When Al1 Mn1 Si1 (P4/nmm, tetragonal) is calculated with r²SCAN, the highest magnetic moment on any atom is 2.20 Bohr magnetons, the spontaneous magnetization is 0.60 T, the absolute spin polarisation at the Fermi level is 25 % and the energy by which FM order is favored over the best competing order is 21 meV per magnetic atom.
When Ge1 Mn1 Ti1 (Pnma, orthorhombic) is calculated with r²SCAN, the highest magnetic moment on any atom is 3.25 Bohr magnetons, the spontaneous magnetization is 0.00 T, the absolute spin polarisation at the Fermi level is 0.00 % and the energy by which FM order is favored over the best competing order is -48 meV per magnetic atom.
We ran r2SCAN+U on Na1 O28 S1 Ti7 V7 (P1, triclinic) and found that its highest magnetic moment on any atom is 1.57 Bohr magnetons and its energy by which FM order is favored over the best competing order is -1 meV per magnetic atom.
When Ca5 Eu1 Mn2 N6 (Pm, monoclinic) is calculated with r²SCAN, the highest magnetic moment on any atom is 6.45 Bohr magnetons, the spontaneous magnetization is 0.57 T, the absolute spin polarisation at the Fermi level is 100 % and the energy by which FM order is favored over the best competing order is 16 meV per magnetic atom.